1. RbLiPuCl₅ (C2/c): r²SCAN+rVV10 magnitude of the spin contribution to the plutonium magnetic moment in the presence of SOC 4.53 μB, total ms (with SOC) 4.85 μB per formula unit
2. Co₂IrSi (F4̄3m): r2SCAN magnitude of the spin contribution to the iridium magnetic moment in the presence of SOC 0.26 μB, total ms (with SOC) 3.24 μB per formula unit
3. PbAcAg₂F₈ (P1̄): r2SCAN magnitude of the spin contribution to the silver magnetic moment in the presence of SOC 0.31 μB, total ms (with SOC) 0.98 μB per formula unit
4. ScHf₃Ti₂ (P6̄2m): r2SCAN magnitude of the spin contribution to the titanium magnetic moment in the presence of SOC 0.82 μB
5. TaVB4 (P6/mmm): r2SCAN magnitude of the spin contribution to the vanadium magnetic moment in the presence of SOC 0.60 μB
6. Li3Cr2US6 (C2/m): r2SCAN magnitude of the spin contribution to the chromium magnetic moment in the presence of SOC 3.08 μB, magnitude of the spin contribution to the uranium magnetic moment in the presence of SOC 2.00 μB, total ms (with SOC) 8.88 μB per formula unit
7. Zr₁₀CoBi₆ (P3̄1m): r2SCAN magnitude of the spin contribution to the cobalt magnetic moment in the presence of SOC 0.50 μB
8. Ba₂LaIrO₆ (P4₂/m): r2SCAN magnitude of the spin contribution to the iridium magnetic moment in the presence of SOC 0.72 μB, magnitude of the spin contribution to the oxygen magnetic moment in the presence of SOC 0.08 μB